Compound, Symmetry, System, Method, Remark, Substitutional energy [eV]
Sn₂Si₃C₂Ge₃, "C2, No. 5", "antimony replacing tin (Sb_Sn), substituted fraction x = 1/6", r2SCAN+rVV10, -, 0.66
wolframite-type MgMoO₄, -, "ruthenium replacing magnesium (Ru_Mg), substituted fraction x = 1/4", GGA-PBEsol, -, 5.08
scheelite-type CaMoO₄, -, "ruthenium replacing molybdenum (Ru_Mo), substituted fraction x = 1/4", mBEEF, doubtful: it includes the strain energy of another functional's geometry, 5.63
MgTiF₆, "R3̄, No. 148", "antimony replacing titanium (Sb_Ti), substituted fraction x = 1/4", WC, doubtful: it includes the strain energy of another functional's geometry, 6.79
InSiTe₃, "P3̄1m, No. 162", "rhodium replacing tellurium (Rh_Te), substituted fraction x = 1/18", MACE-MPA-0+D3(BJ) (machine-learned potential), -, 1.48
Co3CuS8, R-3, "Te substituting for S (next to 3 Co and 1 S), 1 in 16", MACE-MPA-0 (machine-learned potential), -, 0.58
wadsleyite-type Zn₂SiO₄, -, "gallium replacing zinc (Ga_Zn) (site 2 of 3), substituted fraction x = 1/8", GGA-PBEsol, -, 1.19
stannite Cu₂CdSnS₄, -, "tellurium replacing tin (Te_Sn), substituted fraction x = 1/4", MACE-MPA-0 (machine-learned potential), -, 1.96
V₅S₄, "I4/m, No. 87", "phosphorus replacing sulfur (P_S), substituted fraction x = 1/12", r²SCAN, -, 0.41
Ti₇CuAl₆, "P2/m, No. 10", "molybdenum replacing titanium (Mo_Ti) (site 2 of 4), substituted fraction x = 1/14", HSE, doubtful: it includes the strain energy of another functional's geometry, 0.30
Zn₂Mo₃O₈, "P6₃mc, No. 186", "lead replacing molybdenum (Pb_Mo), substituted fraction x = 1/6", r²SCAN, "doubtful: the cells may differ in a second way, such as a distortion that only some of them made, so their differences needn't come from the stated change", 5.15
alpha′-CoFe, -, "arsenic replacing iron (As_Fe), substituted fraction x = 1/16", GGA-PBEsol, -, -0.18